Simulation summary

## monoclinic Ag2CdGeS3Se [Cm, monoclinic]
DFT (PBEsol) results
lowest optical phonon at the zone centre (negative if imaginary): 31.49 cm⁻¹

## orthorhombic Mo2Co5Rh [Amm2, orthorhombic], +2% (010) biaxial strain
HSE03 results
net moment: 0.8 μB per atom

## hexagonal V5Ge3 [P63/mcm, hexagonal], +3% (0001) biaxial strain
PBEsol+DMFT results
largest lasting moment of a d shell in the paramagnet: 0.784 μB
largest instantaneous moment of a d shell: 2.107 μB
mass enhancement of the quasiparticles: 1.709

## LuCoGaO4 [Cm]
optPBE-vdW results
calculated band gap: 0.7 eV